1. CoRhO4 (space group P2/m): r2SCAN+D3(BJ) net magnetic moment 0.30 μB per atom
2. Ag2CdSnTe4 (space group I-42m): DFT (r2SCAN) volume 34.0 Å³ per atom